Calculations on F on N's site (1.0 Å into the electrode from the electrode's outer plane that the polarization points towards; nearest its centre are F at 0.0 Å, Ti at 2.2 Å and Ti at 2.2 Å) in a stack of orthorhombic Hf0.5Zr0.5O2 sandwiched between two TiN(111) electrodes with 5.6 extra O/nm² with PBEsol on r2SCAN geometries (remark: atoms' shifts narrowly missed their lab check; one small model of the interface; the oxide has a head-to-head domain wall) yield an initial-state N 1s shift from the defect for the 3rd highest-valued of 3 atom sorts at 3.0 Å from the defect's centre, averaged over 2 atoms of 0.03 eV, an initial-state N 1s binding-energy shift caused by the defect, mean over 2 atoms 3.0 Å from the defect's centre, the 2nd highest in value of 3 sorts there of 0.10 eV, a defect-induced chemical shift of the nitrogen 1s binding energy (initial state, one atom, highest value among 3 environments at 3.0 Å from the defect centre) of 0.16 eV, a defect-induced ΔEB(N 1s) (initial state, one atom 3.1 Å from the defect center, lower of 2 distinct values there) of 0.09 eV and a mean initial-state N 1s core-electron binding energy shift (ΔCEBE) induced by the defect on 2 atoms lying 3.1 Å from its centre, the higher in value of 2 classes at that radius of 0.16 eV. With DD-RSH-CAM, we obtain for a Sn atom occupying a Hf lattice site (Sn_Hf) in HfO2 [P42/nmc] a shortest Sn–O bond length, q = 0 of 1.99 Å, an off-center distance of the Sn dopant, charge state 0 of 0.03 Å, a shortest Sn–O bond length, q = -2 of 2.36 Å and an off-center distance of the Sn dopant, charge state -2 of 0.00 Å. With rev-vdW-DF2, we obtain for an ordered monolayer of the phosphonic acid C10H6F17O3P (R-PO(OH)2 → RPO3H* + H*, R = 1H,1H,2H,2H-perfluorodecyl, H* on a surface anion) on clean AlN(10-10) (Γ = 3.24 molecules nm⁻², 1/cell) (remark: protons moved, so the layer isn't quite the equation's product) a number of tail bonds in the gauche conformation of 0 per cell, an average number of molecule–surface bonds of 2 per molecule and an average O–Al bond length (molecule–surface) of 1.75 Å. Calculations on a Ge–Mn defect pair (Ge_Ga–Mn_Ga) in alpha-GaN (overall spin moment 4 μB when the defect charge is +1, 5 μB when it is 0) with r²SCAN (remark: such barriers missed their lab check, and real ones can be far lower) yield an electron capture barrier Eb (classical, CCD, initial charge state q = +1) of 0.20 eV, a Marcus barrier height for electron trapping at the defect with charge +1 of 0.23 eV and a Marcus barrier height for hole trapping at the defect with charge 0 of 0.07 eV.